## CdS [Imm2], In substituting for Cd, under -1% of biaxial strain in the (110) plane, 1 in 16
WC results
remark: doubtful: it includes the strain energy of another functional's geometry
substitution energy: 0.69 eV

## Ti2TaNbSi8 [Cm], neutral Si vacancy (site 5 of 6), 24-atom cell, from the pure elements
LDA results
remark: doubtful: it includes the strain energy of another functional's geometry
formation energy: 0.19 eV